First-principles data

With r2SCAN+rVV10, we obtain for Cmcm LaRh(010) on P42/mnm SnO2(110) a shortest distance across of 2.29 Å and an interface dipole of -3.15 eV.
Calculations on the cubic ScAl3(100)/cubic SrO(100) interface with r2SCAN+rVV10 yield a shortest distance across of 1.82 Å and an interface dipole of 3.15 eV.
With r2SCAN+rVV10, we obtain for the cubic ScAs(100)/cubic MnO(100) interface a shortest distance across of 2.04 Å and an interface dipole of 0.781 eV.
Calculations on the c-BN(110)/cubic C(100) interface, coincidence cell 4 with r2SCAN+rVV10 yield a shortest distance across of 1.35 Å.
With r2SCAN+rVV10, we obtain for the antiperovskite Ti3AlN(100)/c-BN(100) interface, coincidence cell 2 a shortest distance across of 1.98 Å and an interface dipole of -2.95 eV.
Calculations on the orthorhombic ZrGe2(010)/rock-salt MgO(100) interface with r2SCAN+rVV10 yield a shortest distance across of 2.24 Å and an interface dipole of 1.60 eV.
Calculations on the orthorhombic LaGaO3(001)/rhombohedral BiAlO3(11-20) interface with r2SCAN+rVV10 yield a shortest distance across of 1.92 Å.
Calculations on Pnma Co2Si(101) on F-43m BAs(110) with r2SCAN+rVV10 yield a shortest distance across of 1.82 Å and an interface dipole of 0.0299 eV.
With r2SCAN+rVV10, we obtain for Pm-3m FeCo(110) on Fm-3m Li2S(110) a shortest distance across of 2.52 Å and an interface dipole of 2.08 eV.
With r2SCAN+rVV10, we obtain for the bcc Cs(111)/hexagonal MoS2(0001) interface a shortest distance across of 3.32 Å and an interface dipole of -2.62 eV.
Calculations on the hexagonal Ti5Si3(10-10)/monoclinic ZrS3(001) interface with r2SCAN+rVV10 yield a shortest distance across of 2.34 Å and an interface dipole of -0.963 eV.
Calculations on I4/mmm Pt2Si(112) on Fm-3m CaO(100), fit 2 with r2SCAN+rVV10 yield a shortest distance across of 1.77 Å and an interface dipole of 3.29 eV.
With r2SCAN+rVV10, we obtain for the tetragonal Mo3B2(100)/tetragonal NaMgAs(001) interface a shortest distance across of 2.59 Å and an interface dipole of 2.33 eV.
With r2SCAN+rVV10, we obtain for Pnma PdSi(101) on F-43m ZnS(110), fit 2 a shortest distance across of 2.25 Å and an interface dipole of -0.298 eV.
With r2SCAN+rVV10, we obtain for the bcc W(111)/fluorite CaF2(111) interface a shortest distance across of 2.18 Å and an interface dipole of 0.793 eV.
With r2SCAN+rVV10, we obtain for P6/mmm ThIr5(0001) on F-43m AlSb(111)A, fit 2 a shortest distance across of 2.42 Å and an interface dipole of 1.32 eV.
Calculations on the cubic LaRu2(110)/hexagonal AlN(11-20) interface with r2SCAN+rVV10 yield a shortest distance across of 2.16 Å and an interface dipole of -0.315 eV.
With r2SCAN+rVV10, we obtain for the fcc Pt(111)/rhombohedral BaTiF6(11-20) interface a shortest distance across of 2.56 Å and an interface dipole of 0.374 eV.
With r2SCAN+rVV10, we obtain for the tetragonal K2MgH4(001)/cubic C(100) interface a shortest distance across of 1.11 Å.
Calculations on P6/mmm YCu5(10-10) on P63mc GaN(10-10) with r2SCAN+rVV10 yield a shortest distance across of 2.36 Å and an interface dipole of -0.772 eV.
Calculations on the tetragonal MgF2(100)/trigonal GeO2(10-10) interface, coincidence cell 4 with r2SCAN+rVV10 yield a shortest distance across of 1.76 Å.
Calculations on the cubic TbHg(100)/rock-salt MgO(100) interface with r2SCAN+rVV10 yield a shortest distance across of 2.43 Å and an interface dipole of 2.04 eV.
Calculations on the cubic HoTe(100)/hexagonal AlN(10-10) interface with r2SCAN+rVV10 yield a shortest distance across of 2.24 Å and an interface dipole of -0.0563 eV.
With r2SCAN+rVV10, we obtain for the β-Ta2N(10-10)/cubic ZnS(110) interface a shortest distance across of 2.06 Å and an interface dipole of -0.0997 eV.